DFT results

Within DFT-PBE, Na3MnCPO7 (P21/m) (remark: doubtful) is found to have a hole mass (harmonic mean over directions) of 1.921 m_e.
The (11$\bar{2}$0) surface plane of K$_{4}$SeTe (R$\bar{3}$m, rhombohedral) (8.3 Å thick film) was studied in DFT-PBE, where its calculated smallest direct gap equals 1.684 eV.
Within DFT-r2SCAN, LuScS$_{2}$ (P4/mmm, tetragonal) is found to have a calculated band gap of 0.00 eV.
Within rSCAN, SnGeSe2 (Pmc21) (remark: doubtful: it includes the strain energy of another functional's geometry) is found to have a formation energy of -0.30 eV per atom.
The (010) surface plane of monoclinic zirconium dioxide (10.5 Å thick film) was studied in SevenNet-l3i5 (machine-learned potential), where its surface energy equals 2.02 J/m². In experiments on ZrO2 (monoclinic, P21/c), the mean surface energy is 1.9 J/m² (surface enthalpy, derived from calorimetric data).
Within r2SCAN+D4, the (110) surface of CaAu2Cd (Fm-3m) (9.7 Å film) (remark: doubtful) is found to have a density of states within about 0.2 eV of the Fermi level of 0.466 states/eV per atom.
A neutral P vacancy in PtPBr (P3m1) (27-atom cell) was studied in r2SCAN+D3(BJ), where its mean outward shift of the defect site's first shell of neighbours equals 0.115 Å and its largest shift of a host atom equals 0.294 Å.
Within DFT-PBEsol, CoNiSi2 (Pmc21) is found to have a density of states within about 0.2 eV of the Fermi level of 0.332 states/eV per atom.
Within vdW-DF-C09, an isolated sheet of Hf$_{4}$ZrSe$_{10}$ (C2/m, monoclinic) (2-layer-thick film) (remark: doubtful) is found to have an electron effective mass of 0.38 electron masses.
Within DFT-PBEsol, a substitutional Ir impurity at the Rh site in CsCl-type YRh (doped with 25% iridium) (remark: doubtful: the k-mesh, or the interpolation on it, may be too coarse) is found to have a density of states within about 0.4 eV of the Fermi level of 0.459 states/eV per atom.
Within DFT-PBEsol, O substituting for N (site 1 of 2) in orthorhombic MgGeN2 (Pna21) (1 in 16) is found to have a lattice constant a of 5.553 Å, a lattice constant b of 6.633 Å, a lattice constant c of 5.195 Å, a mean distance from the doped site to its 4 nearest neighbours of 2.043 Å and a change in volume per atom of 1.411 %.
Within PBE+D3, antimony tribromide (SbBr$_{3}$) (C2/m, monoclinic) is found to have a calculated smallest direct gap of 2.185 eV.
The (11$\bar{2}$0) surface plane of Ga$_{2}$BAs$_{3}$ (P3m1, trigonal) (7.7 Å thick film) was studied in PBE+D3(BJ), where its electron affinity equals 4.21 eV.
Within PBE+D3, a neutral missing Ge atom (site 1 of 2) in CuGaGe$_{2}$O$_{6}$ (R3, rhombohedral) (40-site supercell, all Δμ = 0 relative to the elemental phases) (remark: doubtful: it includes the strain energy of another functional's geometry) is found to have a formation energy of 1.46 eV.
Within DFT-PBE, the (110) surface plane of chalcopyrite silver gallium telluride (4.4 Å thick film) is found to have an electron affinity of 3.40 eV.
The (11$\bar{2}$0) surface plane of Si$_{2}$GeSn (P3m1, trigonal) (4.1-Å-thick slab passivated with hydrogen) was studied in DFT (LDA) (remark: doubtful: it includes the strain energy of another functional's geometry), where its surface energy relative to the bulk and H2 molecules equals 0.084 J/m².